First-principles data

Calculations on an O atom (bonded to 1 Ga and 2 Zn; 3.64 Å from the defect) at interstitial H (charge -1; as a hydroxyl; nearest metals Zn at 2.3 Å, Zn at 2.4 Å, In at 3.0 Å, Ga at 3.0 Å and In at 3.0 Å) in amorphous InGaZnO4 generated with a cooling rate of 270 K/ps with DFT-r2SCAN (remark: such values missed their lab check; a learned potential made the glass; metals trap two of the electrons, and in HSE06 such forms are almost never as stable as charge +1) yield a quadrupole coupling C_Q of ¹⁷O of 5.01 MHz and a field-gradient asymmetry η of 0.75.

Calculations on an O atom (bonded to 2 In and 2 Zn at 1.97 to 2.23 Å) in a-InZnO (In:Zn = 2:1) (defect-free quenched configuration #7) with DFT-r2SCAN (remark: such values missed their lab check; a learned potential made the glass) yield a quadrupole coupling C_Q of ¹⁷O of 2.38 MHz and a field-gradient asymmetry η of 0.47.

With HSE06 on r2SCAN geometries, we obtain for an O atom (bonded to 3 In; 1.97 Å from the defect) at interstitial H (charge +1; as a hydroxyl; nearest metals In at 2.4 Å, In at 2.6 Å, In at 2.6 Å, In at 2.8 Å and In at 2.9 Å) in a-InGaO (In:Ga = 3:1) (remark: such values missed their lab check; a learned potential made the glass) a quadrupole coupling C_Q of ¹⁷O of 5.59 MHz.

Calculations on an O atom (bonded to 3 Ga; 3.39 Å from the defect) at interstitial H (charge -1; as a hydroxyl; nearest metals Ga at 2.4 Å, Ga at 2.4 Å, Ga at 2.6 Å, Ga at 2.9 Å and Ga at 3.0 Å) in a-GaZnO (Ga:Zn = 2:1) with HSE06 on r2SCAN geometries (remark: such values missed their lab check; a learned potential made the glass; metals trap two of the electrons; includes a lasting rearrangement of the glass) yield a quadrupole coupling C_Q of ¹⁷O of 5.05 MHz.

With LAK on r2SCAN geometries, we obtain for an O atom (bonded to 3 Ga; 3.60 Å from the defect) at an O vacancy holding one H (charge +1; as H on metal; the missing O was bonded to 2 Ga and 1 Zn; nearest metals Ga at 1.8 Å, Ga at 2.2 Å, Zn at 2.4 Å, Ga at 2.9 Å and Ga at 3.1 Å) in amorphous Ga-Zn oxide (Ga:Zn = 5:1) (remark: such values missed their lab check; a learned potential made the glass) a quadrupole coupling C_Q of ¹⁷O of 5.58 MHz.

With DFT-r2SCAN, we obtain for an O atom (bonded to 1 Ga and 3 Zn at 1.85 to 2.22 Å) in amorphous Ga-Zn oxide (Ga:Zn = 1:5) (defect-free, quenched sample 3) (remark: such values missed their lab check; a learned potential made the glass) a quadrupole coupling C_Q of ¹⁷O of 2.67 MHz and a field-gradient asymmetry η of 0.06.

With HSE06 on r2SCAN geometries, we obtain for an O atom (bonded to 4 In and 1 Ga at 1.95 to 2.56 Å) in a-InGaO (In:Ga = 2:1) (defect-free quenched configuration #8) (remark: such values missed their lab check; a learned potential made the glass) a quadrupole coupling C_Q of ¹⁷O of 1.78 MHz.

Calculations on an O atom (bonded to 2 Ga and 1 Zn; 2.25 Å from the defect) at interstitial H (charge +1; as a hydroxyl; nearest metals Ga at 2.4 Å, Zn at 2.6 Å, In at 3.0 Å, Ga at 3.1 Å and Zn at 3.3 Å) in amorphous oxide with a metal composition of In:Ga:Zn = 1:3:2 with HSE06 on r2SCAN geometries (remark: such values missed their lab check; a learned potential made the glass) yield a quadrupole coupling C_Q of ¹⁷O of 5.85 MHz.